{"compound": "clean TiN (100) facet", "system": "reaction [C6H5S]* + Ru(tmm)(CO)3 → [C6H5S]Ru(tmm)(CO)2* + CO (Ru(tmm)(CO)3 = tricarbonyl(trimethylenemethane)ruthenium) at a full inhibitor layer of benzenethiol (bound by PhSH → C6H5S* + ½ H2; 2.8 per nm²), less one molecule per cell,, 1.78 nm² supercell, gas pressure 10 Pa", "method": "transition-state theory on r2SCAN+rVV10", "remark": "not checked against measurements; an unconfirmed saddle; its electronic state is in doubt; with estimated vibrations", "log₁₀ of the net reaction rate per surface site (s⁻¹) at 150 °C, side reactions ignored": -10.1, "log₁₀ of the net reaction rate per surface site (s⁻¹) at 250 °C, side reactions ignored": -8.6, "log₁₀ of the net reaction rate per surface site (s⁻¹) at 350 °C, side reactions ignored": -7.6}